First-principles data

formula	case	method	remark	result
amorphous In-Ga-Zn oxide (In:Ga:Zn = 1:1:4)	Zn atom (bonded to 6 O; to 4 O without the defect; 2.66 Å from the defect) at interstitial H (charge -1; as a hydroxyl; nearest metals Zn at 2.2 Å, Zn at 2.7 Å, In at 2.7 Å, Zn at 2.7 Å and Zn at 2.8 Å)	HSE06 on r²SCAN geometries	such values missed their lab check; a learned potential made the glass; it may ionize in a larger cell; metals trap two of the electrons, and in HSE06 such forms are almost never as stable as charge +1; the sign means little, as η is near 1	quadrupole coupling C_Q of ⁶⁷Zn 23.7 MHz
the aqueous equilibrium [Ta(H3SiO4)(OH)4(H2O)] ⇌ [TaO(H3SiO4)(OH)3(H2O)]⁻ + H⁺	ligand, in any protonation state: silicate	PBE0-D3(BJ)/SMD//B3LYP-D4 with no outer waters and a literature proton hydration energy	the same calculation in ωB97M-V/SMD missed its lab check; the method's mean absolute error on like measurements is 4.1 log units	pKa at 25 °C 7.1